Computed values

| compound | symmetry | functional | result | measured |
|---|---|---|---|---|
| CdZn3Se3Te | R3m | r²SCAN | density 5.452 g/cc; mean distance to the closest neighbouring atom 2.488 Å; lattice parameter along the a axis 4.164 Å; c 40.97 Å; average Cd-site bond length (4 nearest neighbors) 2.666 Å | - |
| In2AuBaGe | I4mm | r²SCAN | density 8.141 g/cc; mean distance to the closest neighbouring atom 2.859 Å; lattice parameter along the a axis 4.705 Å; c 11.73 Å; average In-site bond length (4 nearest neighbors) 2.871 Å | - |
| GaAgBe2Se4 | I-42m | HSE | density 5.111 g/cc; mean distance to the closest neighbouring atom 2.333 Å; lattice parameter along the a axis 5.497 Å; c 11.00 Å; average Ag-site bond length (4 nearest neighbors) 2.577 Å | - |
| Ba2CdSeO6 | Fm-3m | HSE | density 6.884 g/cc; mean distance to the closest neighbouring atom 2.069 Å; lattice parameter along the a axis 8.155 Å; average Cd-site bond length (6 nearest neighbors) 2.272 Å | - |
| Y5LuN6 | C2/m | r²SCAN | density 6.744 g/cc; mean distance to the closest neighbouring atom 2.419 Å; lattice parameter along the a axis 5.965 Å; b 10.33 Å; c 5.964 Å; β angle of the conventional unit cell 109.5 degrees | - |
| Ni5Re | Cmmm | r²SCAN | density 11.97 g/cc; mean distance to the closest neighbouring atom 2.480 Å; lattice parameter along the a axis 3.542 Å; b 10.56 Å; c 3.558 Å; average Re-site bond length (12 nearest neighbors) 2.496 Å | - |
| InHBr | Immm | GGA-PBEsol | density 4.156 g/cc; mean distance to the closest neighbouring atom 2.238 Å; lattice parameter along the a axis 4.333 Å; b 4.705 Å; average In-site bond length (9 nearest neighbors) 3.185 Å | - |
| bismuth selenobromide | R3m | rev-vdW-DF2 | density 6.340 g/cc; mean distance to the closest neighbouring atom 2.933 Å; lattice parameter along the a axis 4.140 Å; c 19.47 Å; average Bi-site bond length (6 nearest neighbors) 2.970 Å | BiSeBr (Pnma): density = 6.94 g/cm³ (298 K, X-ray) |
| BTO | P21/m | r²SCAN | density 4.356 g/cc; mean distance to the closest neighbouring atom 1.976 Å; lattice parameter along the a axis 6.158 Å; b 4.037 Å; c 7.747 Å; β angle of the conventional unit cell 112.6 degrees | BaTiO3 (phase not stated): density = 6.02 g/cm³ (with 0.45 wt% Fe2O3) |
| SnSrSe2 | P4/mmm | GGA-PBEsol | density 5.374 g/cc; mean distance to the closest neighbouring atom 3.040 Å; mean Sn–neighbor distance (6 nearest neighbors) 3.042 Å; mean Sr–neighbor distance (6 nearest neighbors) 3.042 Å | - |
| Ga4SrSe7 | C2/c | r²SCAN | density 4.489 g/cc; mean distance to the closest neighbouring atom 2.444 Å; lattice parameter along the a axis 17.41 Å; b 11.40 Å; c 7.144 Å; β angle of the conventional unit cell 106.4 degrees | - |
| RhSrLiF6 | P312 | r²SCAN | density 4.155 g/cc; mean distance to the closest neighbouring atom 2.037 Å; lattice parameter along the a axis 5.215 Å; c 5.284 Å; average Li-site bond length (6 nearest neighbors) 2.034 Å | - |
| HfSnO3 | R3m | r²SCAN | density 7.975 g/cc; mean distance to the closest neighbouring atom 2.058 Å; lattice parameter along the a axis 5.868 Å; c 7.231 Å; mean Sn–neighbor distance (6 nearest neighbors) 2.634 Å | - |
| Au2GeO3 | Cc | r²SCAN | density 9.288 g/cc; mean distance to the closest neighbouring atom 1.837 Å; lattice parameter along the a axis 6.782 Å; b 11.12 Å; c 5.318 Å; β angle of the conventional unit cell 113.5 degrees | - |
| PtTiZrS6 | P3m1 | r²SCAN+D3(BJ) | density 4.807 g/cc; mean distance to the closest neighbouring atom 2.457 Å; lattice parameter along the a axis 3.544 Å; c 16.72 Å; average Pt-site bond length (6 nearest neighbors) 2.386 Å | - |
| Mg3VSe4 | P-43m | GGA-PBEsol | density 3.279 g/cc; mean distance to the closest neighbouring atom 2.551 Å; lattice parameter along the a axis 6.061 Å; average Mg-site bond length (4 nearest neighbors) 2.593 Å | - |
| InCu2BTe4 | I-4 | HSE | density 6.083 g/cc; mean distance to the closest neighbouring atom 2.438 Å; lattice parameter along the a axis 5.962 Å; c 11.72 Å; average Te nearest-neighbor distance 2.297 Å | - |
| KLiCdSe2 | P3m1 | r²SCAN | density 3.995 g/cc; mean distance to the closest neighbouring atom 2.759 Å; lattice parameter along the a axis 4.379 Å; c 7.920 Å; average Se-site bond length (4 nearest neighbors) 2.688 Å | - |
| Sn3Al3Sr2BaH3 | R3 | r²SCAN | density 4.498 g/cc; mean distance to the closest neighbouring atom 2.198 Å; lattice parameter along the a axis 7.845 Å; c 15.64 Å; mean first-shell distance at the Al site 1.720 Å | - |
| Sn2Ag2Ni | P-6m2 | r²SCAN | density 8.921 g/cc; mean distance to the closest neighbouring atom 2.667 Å; lattice parameter along the a axis 4.481 Å; c 5.479 Å; average Ag-site bond length (11 nearest neighbors) 2.895 Å | - |
| PtPb3SeTe3 | R3m | r²SCAN | density 8.960 g/cc; mean distance to the closest neighbouring atom 2.966 Å; lattice parameter along the a axis 4.198 Å; c 46.56 Å; average Pt-site bond length (6 nearest neighbors) 2.776 Å | - |
| Ba4AsTe2I | I4/mmm | r²SCAN | density 4.854 g/cc; mean distance to the closest neighbouring atom 3.378 Å; lattice parameter along the a axis 6.979 Å; c 14.14 Å; average As-site bond length (6 nearest neighbors) 3.386 Å | - |
| SbNO | P32 | r²SCAN | density 5.027 g/cc; mean distance to the closest neighbouring atom 1.933 Å; lattice parameter along the a axis 5.290 Å; c 6.205 Å; average Sb-site bond length (4 nearest neighbors) 1.941 Å | - |
| Sb3GaN2As2 | Cmm2 | GGA-PBEsol | density 6.003 g/cc; mean distance to the closest neighbouring atom 2.233 Å; lattice parameter along the a axis 7.994 Å; b 8.383 Å; c 5.060 Å; mean first-shell distance at the Sb site 2.414 Å | - |
| GaIn5As2P2Sb2 | C2 | r²SCAN | density 5.330 g/cc; mean distance to the closest neighbouring atom 2.563 Å; lattice parameter along the a axis 18.32 Å; b 6.116 Å; c 6.114 Å; β angle of the conventional unit cell 90.12 degrees | - |
| V6CoSe2 | P-62m | r²SCAN | density 7.164 g/cc; mean distance to the closest neighbouring atom 2.438 Å; lattice parameter along the a axis 6.488 Å; c 3.322 Å; mean first-shell distance at the V site 2.690 Å | - |
| Rb2SICl3Br2 | Fmm2 | r²SCAN | density 3.470 g/cc; mean distance to the closest neighbouring atom 2.718 Å; lattice parameter along the a axis 10.44 Å; b 10.57 Å; c 10.34 Å; average Rb-site bond length (12 nearest neighbors) 3.700 Å | - |
| AlPtRhTi | I-4m2 | r²SCAN | density 10.70 g/cc; mean distance to the closest neighbouring atom 2.692 Å; lattice parameter along the a axis 4.016 Å; c 7.173 Å; average Rh-site bond length (12 nearest neighbors) 2.741 Å | - |
| Cd5S2Se2Te | R3m | r²SCAN | density 5.294 g/cc; mean distance to the closest neighbouring atom 2.609 Å; lattice parameter along the a axis 4.323 Å; c 53.00 Å; average Cd-site bond length (4 nearest neighbors) 2.652 Å | - |
| NiAg2Si | P63/mmc | r²SCAN | density 8.221 g/cc; mean distance to the closest neighbouring atom 2.506 Å; lattice parameter along the a axis 3.960 Å; c 8.998 Å; average Ag-site bond length (11 nearest neighbors) 2.781 Å | - |
| germanium selenide | Cmcm | r²SCAN+rVV10 | density 4.797 g/cc; mean distance to the closest neighbouring atom 2.380 Å; lattice parameter along the a axis 3.616 Å; b 13.93 Å; c 4.168 Å; average Se-site bond length (2 nearest neighbors) 2.380 Å | GeSe (orthorhombic, Pnma): density = 5.6 g/cm³ (298 K) |
| V2RbCsN4 | F-43m | r²SCAN | density 4.407 g/cc; mean distance to the closest neighbouring atom 2.201 Å; lattice parameter along the a axis 8.277 Å; mean Rb–neighbor distance (20 nearest neighbors) 3.492 Å; mean Cs–neighbor distance (20 nearest neighbors) 3.493 Å | - |